PBEsol run on La5Si2Sb (Fmmm, #69), neutral missing antimony atom (V_Sb), supercell of 32 atoms finished: near-Fermi-level density of states (DOS, window half-width ≈ 0.4 eV) = 1.192 states/eV per atom
PBEsol run on Ta-Pd compound TaPd (P4/nmm, #129), bismuth-for-tantalum substitution (Bi_Ta), substitution level 1/16 finished: near-Fermi-level density of states (DOS, window half-width ≈ 0.4 eV) = 0.535 states/eV per atom
LDA+U run on barium lanthanum iron oxide (Ba3LaFe2O9) (P-3m1, #164), neutral missing barium atom (V_Ba) (9-fold site), supercell of 30 atoms finished: near-Fermi-level density of states (DOS, window half-width ≈ 0.4 eV) = 0.363 states/eV per atom, spin polarization around the Fermi energy = 17.97 %, total spin magnetic moment of the cell = 12.32 Bohr magnetons, max. atomic spin moment ms = 2.928 Bohr magnetons
HSEsol run on Pd2InS3 (P-3m1) finished: near-Fermi-level density of states (DOS, window half-width ≈ 0.4 eV) = 0.334 states/eV per atom
PBEsol run on CeSeH (P63/mmc, #194), arsenic-for-selenium substitution (As_Se), substitution level 1/8 finished: near-Fermi-level density of states (DOS, window half-width ≈ 0.4 eV) = 2.234 states/eV per atom, spin polarization around the Fermi energy = 75.91 %, total spin magnetic moment of the cell = 6.876 Bohr magnetons, max. atomic spin moment ms = 0.757 Bohr magnetons
MN15-L run on barium yttrium boride (BaYB12) (P4/mmm, #123), gallium-for-boron substitution (Ga_B) (site 1 of 3), substitution level 1/24 finished: near-Fermi-level density of states (DOS, window half-width ≈ 0.4 eV) = 0.074 states/eV per atom
PBEsol run on Fe-Pt-Pd compound FePt4Pd4 (I4/mmm, #139) finished: near-Fermi-level density of states (DOS, window half-width ≈ 0.4 eV) = 1.111 states/eV per atom, spin polarization around the Fermi energy = -8.37 %, max. atomic spin moment ms = 3.214 Bohr magnetons
HSE06 run on Sr2AsPF2 (Pm, #6) finished: near-Fermi-level density of states (DOS, window half-width ≈ 0.4 eV) = 0.136 states/eV per atom, mixing enthalpy with respect to Cmcm SrAsF and Cmcm SrPF = 8.902 meV/atom
r2SCAN run on CrMnAs (P4/nmm), V substituting for Mn, 1 in 8 finished: near-Fermi-level density of states (DOS, window half-width ≈ 0.4 eV) = 0.651 states/eV per atom, spin polarization around the Fermi energy = -6.85 %, total spin magnetic moment of the cell = 0.979 Bohr magnetons, max. atomic spin moment ms = 3.490 Bohr magnetons
PBEsol run on cesium tantalum bromide (Cs2TaBr6) (Fm-3m, #225), neutral oxygen interstitial (O_i), supercell of 36 atoms finished: near-Fermi-level density of states (DOS, window half-width ≈ 0.4 eV) = 0.580 states/eV per atom
r2SCAN run on Zr5Se3S (Cm) finished: near-Fermi-level density of states (DOS, window half-width ≈ 0.4 eV) = 0.609 states/eV per atom, mixing enthalpy with respect to I4/m Zr5Se4 and I4/m Zr5S4 = 0.898 meV/atom
OFR2 run on CaYPd4Al2 (P-6m2), La substituting for Y, 1 in 4 finished: near-Fermi-level density of states (DOS, window half-width ≈ 0.4 eV) = 0.499 states/eV per atom
PBEsol run on MnNiZn6 (P4/mmm), neutral Mn vacancy, 32-atom cell finished: near-Fermi-level density of states (DOS, window half-width ≈ 0.4 eV) = 0.392 states/eV per atom, spin polarization around the Fermi energy = -12.91 %, total spin magnetic moment of the cell = 8.339 Bohr magnetons, max. atomic spin moment ms = 2.939 Bohr magnetons
HISS run on Ti-Nb-Mo-Al compound TiNbMo2Al12 (I4/mmm, #139) finished: near-Fermi-level density of states (DOS, window half-width ≈ 0.4 eV) = 0.215 states/eV per atom
HISS run on potassium ruthenium oxide (KRuO3) (R-3, #148), neutral missing ruthenium atom (V_Ru), supercell of 70 atoms (remark: doubtful: the cells may differ in a second way, such as a distortion that only some of them made, so their differences needn't come from the stated change) finished: near-Fermi-level density of states (DOS, window half-width ≈ 0.4 eV) = 0.145 states/eV per atom
SCAN+rVV10 run on Mg-Zn compound Mg7Zn (P-6m2, #187), neutral magnesium antisite on the zinc site (Mg_Zn), supercell of 48 atoms (remark: doubtful) finished: near-Fermi-level density of states (DOS, window half-width ≈ 0.4 eV) = 0.318 states/eV per atom
OFR2 run on Rh-Pt compound Rh5Pt7 (C2/m, #12), iridium-for-platinum substitution (Ir_Pt) (next to 6 Pt and 6 Rh), substitution level 1/21 finished: near-Fermi-level density of states (DOS, window half-width ≈ 0.4 eV) = 1.565 states/eV per atom
PBEsol run on scandium palladium antimonide (Sc3Pd12Sb) (P4/mmm, #123) finished: near-Fermi-level density of states (DOS, window half-width ≈ 0.4 eV) = 0.544 states/eV per atom
r2SCAN+rVV10 run on Hf-Zr-Au-In compound Hf3Zr5Au8In4 (Amm2, #38) finished: near-Fermi-level density of states (DOS, window half-width ≈ 0.4 eV) = 0.527 states/eV per atom, mixing enthalpy with respect to P42/mnm Hf2Au2In and P42/mnm Zr2Au2In = 1.163 meV/atom
HISS run on lanthanum rhodium phosphide (LaRh2P2) (Fmmm, #69), arsenic-for-phosphorus substitution (As_P) (4-fold site), substitution level 1/12 finished: near-Fermi-level density of states (DOS, window half-width ≈ 0.4 eV) = 0.265 states/eV per atom
HSE06 run on vanadium chromium germanide (V6CrGe) (Pm-3, #200), neutral missing vanadium atom (Va_V), supercell of 32 atoms finished: near-Fermi-level density of states (DOS, window half-width ≈ 0.4 eV) = 0.667 states/eV per atom
r2SCAN+SOC run on Pt5Se6Te4 (P-1, #2) finished: near-Fermi-level density of states (DOS, window half-width ≈ 0.4 eV) = 0.304 states/eV per atom
SOGGA run on Zr3Nb3C2N4 (P4mm) finished: near-Fermi-level density of states (DOS, window half-width ≈ 0.4 eV) = 0.357 states/eV per atom
PBEsol run on SnSi3C2Ge2 (P3m1, #156), bismuth-for-silicon substitution (Bi_Si) (next to 3 C and 1 Ge), substitution level 1/12 finished: near-Fermi-level density of states (DOS, window half-width ≈ 0.4 eV) = 0.123 states/eV per atom
HSE03 run on yttrium nickel silicide (YNiSi) (I41md, #109), cobalt-for-nickel substitution (Co_Ni), substitution level 1/10 finished: near-Fermi-level density of states (DOS, window half-width ≈ 0.4 eV) = 0.565 states/eV per atom
r2SCAN+SOC run on ruthenium sulfide (RuS), neutral missing sulfur atom (V_S) in a sheet, supercell of 36 atoms finished: near-Fermi-level density of states (DOS, window half-width ≈ 0.4 eV) = 0.492 states/eV per atom
HSE12 run on SrMgRh4 (F-43m), Cu substituting for Rh, 25% Cu finished: near-Fermi-level density of states (DOS, window half-width ≈ 0.4 eV) = 0.544 states/eV per atom
optB88-vdW run on TiPt3Te8 (P-3m1), Rh substituting for Pt (site 1 of 2), 1 in 12 finished: near-Fermi-level density of states (DOS, window half-width ≈ 0.4 eV) = 0.504 states/eV per atom
BEEF-vdW run on Au-Ag compound Au5Ag (Cmmm, #65), palladium-for-silver substitution (Pd_Ag), substitution level 1/6 finished: near-Fermi-level density of states (DOS, window half-width ≈ 0.4 eV) = 0.281 states/eV per atom
PBEsol run on Y-Pd-Cu-Ga compound Y2Pd4CuGa3 (C222, #21) (remark: doubtful: it relaxed to a cell whose proportions differ from the given one's by over 8%) finished: near-Fermi-level density of states (DOS, window half-width ≈ 0.4 eV) = 0.509 states/eV per atom
r2SCAN run on zirconium titanium selenide (ZrTiSe4) (P2/m, #10) finished: near-Fermi-level density of states (DOS, window half-width ≈ 0.4 eV) = 0.179 states/eV per atom
r2SCAN run on Zr3AlN2 (P63/mmc), Hf substituting for Zr (6-fold site), 1 in 24 finished: near-Fermi-level density of states (DOS, window half-width ≈ 0.4 eV) = 0.410 states/eV per atom